When the CNCl (110) surface [Pmmn, No. 59] is calculated with r2SCAN+rVV10, the surface energy is 0.10 J/m2.
We ran r2SCAN+rVV10 on Cr2RuS5 [P-1, No. 2] and found that its calculated band gap is 0.29 eV.
When YCoMnF7 [P2_12_12_1, No. 19] is calculated with r2SCAN+U, the largest atomic moment is 4.22 μB and the lead of parallel spins over the best other order is -11.6 meV per magnetic atom.
When Cu2SnPS4F [P2_1, No. 4] is calculated with r2SCAN+rVV10, the density is 3.86 g/cm³, the energy above competing phases is 93 meV/atom and the cohesive energy is 3.82 eV/atom.
When Zn2Ni2O5 [Cmm2, No. 35] is calculated with r2SCAN+U (remark: the magnetic order is undecided), the largest atomic moment is 1.61 μB, the magnetisation is 0.21 T, the size of the spin polarisation at Fermi level is 41 % and the lead of parallel spins over the best other order is -3 meV per magnetic atom.
When Fe7O11 [C2/c] is calculated with r2SCAN+U, the bulk modulus is 200 GPa.
We ran r2SCAN+D4 on CN2S2Cl2 [P2_1/m, No. 11] and found that its volume is 18.9 Å³/atom.
We ran DFT-r2SCAN on Cd2Ti4N3 [R-3m, No. 166] and found that its shear modulus is 101 GPa and its Young's modulus is 251 GPa.
When La2PdIrO6 [Pnma, No. 62] is calculated with DFT-r2SCAN, the volume is 13.6 Å³/atom.
When Lu2NiO4 [P2_1, No. 4] is calculated with r2SCAN+U, the volume is 11.7 Å³/atom.
We ran PBEsol+DMFT at 600 K with U = 4.9 eV, J = 0.64 eV and a fixed double counting, paramagnetic on YFe2GaC [Cmcm, No. 63] (u: 4.9, j: 0.64, double counting: fixed, bands: pbesol, kelvin: 600) and found that its paramagnet's gap by DMFT is 0.0 eV, its mass enhancement by DMFT is 1.90, its electronic heat capacity coefficient γ by DMFT, per formula unit is 44.5 mJ/(mol K²), its paramagnet's largest lasting local moment along one axis by DMFT is 0.67 μB and its largest instantaneous local moment along one axis by DMFT is 1.81 μB.
When Fe2Ni2PdAs4 [P2_1/m, No. 11] is calculated with r2SCAN+rVV10, the formation energy is -0.18 eV/atom.
When the BaSrAlTaO6 (100) surface [F-43m, No. 216] is calculated with DFT-r2SCAN, the surface energy is 1.33 J/m2.
We ran r2SCAN+U+rVV10 on Co2ClF3 [P2/m, No. 10] and found that its volume is 13.3 Å³/atom.
We ran r2SCAN+rVV10 on YCr2As3 [P63/mmc] and found that its largest atomic moment is 2.91 μB, its magnetisation is 0.00 T, its size of the spin polarisation at Fermi level is 0.00 % and its lead of parallel spins over the best other order is -122 meV per magnetic atom.
When Sc2SbS5 [P-3m1, No. 164] is calculated with r2SCAN+rVV10, the volume is 22.1 Å³/atom.
When Sm2MoMn3Si4 [P-4m2, No. 115] is calculated with DFT-r2SCAN, the shear modulus is 59 GPa and the Young's modulus is 149 GPa.
We ran r2SCAN+rVV10 on the C2SO4F4 (100) surface [P2_1/c, No. 14] and found that its surface energy is 0.08 J/m2.
We ran DFT-r2SCAN on Ca10(PO4)6S [P-3, No. 147] and found that its volume is 12.9 Å³/atom.
We ran r2SCAN+rVV10 on YMoSbO7 [P-1, No. 2] and found that its volume is 12.0 Å³/atom.
We ran r2SCAN+rVV10 on Fe2SeS2 [P1, No. 1] (remark: the magnetic order is undecided) and found that its largest atomic moment is 3.29 μB, its magnetisation is 0.01 T, its size of the spin polarisation at Fermi level is 15 % and its lead of parallel spins over the best other order is -271 meV per magnetic atom.
We ran DFT-r2SCAN on Ta3W4 [C2/m, No. 12] (NSP calculation) and found that its density is 18.22 g/cm³, its cohesive energy is 8.04 eV/atom and its states at Fermi level is 0.605 per eV per atom.
When InThMo2N5 [P2_1/m, No. 11] is calculated with DFT-r2SCAN, the density is 8.89 g/cm³, the energy above competing phases is 179 meV/atom, the cohesive energy is 5.53 eV/atom and the states at Fermi level is 0.32 per eV per atom.
We ran DFT-r2SCAN on Sc2MoN4 [R3m, No. 160] and found that its net magnetic moment is 0.00 μB/atom.